Task: estimate the r²SCAN result for a Ga atom (with a share of the trapped electrons; neighbours O at 1.91, 1.92 and 1.95 Å; nearest metal Ga at 2.54 Å; 4.11 Å from the defect) at an O vacancy holding one H (charge -1; as H on metal; the missing O was bonded to 1 In, 1 Ga and 2 Zn; nearest metals Ga at 1.9 Å, In at 2.2 Å, Zn at 2.2 Å, Zn at 2.7 Å and Zn at 3.6 Å) in amorphous InGaZnO4 (cooled at 270 K/ps) (remark: not checked against measurements; a learned potential made the glass; it may ionize in a larger cell; metals trap two of the electrons, and in HSE06 such forms are almost never as stable as charge +1; without the cell's charged background, about 0.2 eV higher per unit of positive charge; with the core hole its sign may differ).
Answer: initial-state chemical shift of the Ga 1s binding energy from its mean in the defect-free film -0.41 eV and defect-induced initial-state shift in the Ga 1s binding energy of the same atom -0.16 eV

Task: estimate the PBE0-D3(BJ)//ωB97X-D3(BJ) result for the product complex of the gas-phase reaction Hf(MeCp)2(CH3)2 + Si(OH)2(OSiH3)2 → Hf(OSi(OH)(OSiH3)2)(MeCp)(CH3)2 + MeCpH (singlet; second reactant: a molecular model of a geminal silanol; surface modeled: silica; MeCpH: 1-methylcyclopentadiene) (remark: not checked against measurements).
Answer: H_rel (298 K, separated reactants as zero) -55.5 kJ/mol